Calculated properties

Compound  Case  Theory  Remark  Stretched Ir-C bond length in the TS geometry (bond breaking) [Å]  ν_imag of the transition state (magnitude, slab frozen) [1/cm]  net Bader charge of the adsorbate at the transition state [e]  ZPE correction to Ea,fwd [eV]
surface reaction Ir(acac)(CO)₂* → Ir(acac)(CO)* + CO* at the Ir(100) surface  acac: acetylacetonate  rev-vdW-DF2  the barrier may be too low, as DFT didn't follow the whole path; it probably has a faster way to split  2.47  89  -0.17  0.02